O atom adsorbed on Mo(321) at a (CH3)3CN precoverage of 3.0 nm⁻², supercell area of 1.67 nm² | RPBE//rev-vdW-DF2 (remark: the same calculation in rev-vdW-DF2 missed its lab check on clean surfaces; the layer has a lower arrangement that the search missed; the search may have missed a lower arrangement of the layer; the clean surface's cell may differ in width) | change in E_ads with respect to the pristine surface (positive = less strongly bound) 0.15 eV
AlH2F* → AlHF* + H* on the Al-terminated NiAl(100) surface | rev-vdW-DF2 (remark: this method puts whole depositions too far uphill) | energy of reaction with all species adsorbed separately -0.12 eV
Ni3Si in No. 221, rhenium diffusion by exchange with a vacancy, replacing nickel, with a nickel-site vacancy as its partner | RPBE on r2SCAN geometries (remark: the same calculation in r2SCAN missed its lab check) | Ea for diffusion at constant cv 0.88 eV
HfZrO4 in No. 7, complex formed by substitutional aluminum on the zirconium site and substitutional aluminum on the zirconium site, polar orthorhombic phase, Hf and Zr in alternate (001) planes, charge -1, spin 1/2, about C1 symmetry, nucleus: Al with 5 O at 1.86 to 2.20 Å, part of the defect, 2.74 Å from the atom with the most spin | r2SCAN on HSE06 geometries (remark: this charge is never the stable one; the isotropic part lacks core polarization) | a_iso(²⁷Al) -4.70 MHz | axial part b of the aluminum-27 hyperfine interaction (A∥ = A_iso + 2b) 0.54 MHz
4H-SiC, complex formed by substitutional phosphorus on the silicon site and carbon on the silicon site, Si_k–Si_k site pair, M(q = 0) = 1 μ_B, M(q = -1) = 0 μ_B | DFT (r2SCAN) (remark: one charge is never the lowest (negative U); such energies were too low in their lab check) | vertical electron photoionization energy of the defect in charge state -1 0.82 eV | vertical transition energy for radiative hole capture, initial charge state -1 1.78 eV
the reaction Ru(dmpd)2* → Ru(CH3C(CH)CHC(CH2)CH3)(dmpd)* + H* on Ru(0001) precovered with 3.8 NH per nm², 1.59 nm² cell, dmpd: 2,4-dimethylpentadienyl | rev-vdW-DF2 | ν_imag of the transition state (magnitude, slab frozen) 766 cm^-1 | transition-state net Bader charge of the adsorbate -0.34 e | zero-point energy contribution to the forward activation barrier -0.17 eV
amorphous In-Ga-Zn oxide (In:Ga:Zn = 4:1:1), In atom (bonded to 7 O at 2.10 to 2.62 Å), defect-free, quenched sample 6 | r2SCAN with semicore states (remark: such values missed their lab check, which had only other elements; a learned potential made the glass) | QCC C_Q for In-115 195 MHz
Ti–N bond cleavage in Ti(OH)3-NHTi(OH)3 (a cluster model of an oxidized titanium nitride surface) by HF in aqueous solution, 3 additional explicit waters, etchant concentration 1 mol/L, via initial coordination of the entering group to the metal | LC-ωPBE-D3(BJ)/SMD//B3LYP-D4 (remark: this method missed its lab check; includes the metal's uptake of water; the metal may hold too few waters; forms with a further bridge, which can be much lower, were left out) | relative Gibbs energy ΔG of the intermediate (bond uncleaved, incoming non-water group bound to the metal, 25 °C, separated reactants as zero) -64.4 kJ/mol | Gibbs energy ΔG of the post-reactive complex relative to the reactants at infinite separation (25 °C) -119.4 kJ/mol